DFT results

When slip by 1/6[11-2] on (111) in Ge [Fd-3m] (in the glide set) is calculated with LDA on r²SCAN geometries (remark: not checked against measurements), the γus (normal relaxation only) is 1538 mJ/m² and the generalised stacking fault energy at complete slip, with relaxation restricted to the normal direction is 72.6 mJ/m².

We ran DFT (r2SCAN) on slip by 1/2[1-10] on the (111) plane in gallium antimonide (GaSb) [F-43m, #216] (shuffle set, εxx = εyy = +2% with x and y in the slip plane) (remark: not checked against measurements) and found that its γus (normal relaxation only) is 1082 mJ/m², its normalized displacement at the GSFE curve maximum, with atoms relaxed only normal to the fault plane is 0.5 and its τ_max (relaxed only along the normal) is 8.34 GPa.

We ran LDA on r²SCAN geometries on slip by 1/6[11-2] on the (111) plane in gallium phosphide (GaP) [F-43m, #216] (glide set, n = 10×10²⁰ cm⁻³) (remark: not checked against measurements) and found that its γus (normal relaxation only) is 1439 mJ/m² and its generalised stacking fault energy at complete slip, with relaxation restricted to the normal direction is 29.5 mJ/m².

When slip by 1/2[1-11] on the (110) plane in molybdenum disilicide (MoSi2) [I4/mmm, #139] (interplanar spacing at the slip plane 2.20 Å, 3% compressive strain normal to the slip plane, work against the constant normal stress included) is calculated with LDA on r²SCAN geometries (remark: not checked against measurements), the γus (normal relaxation only) is 2639 mJ/m².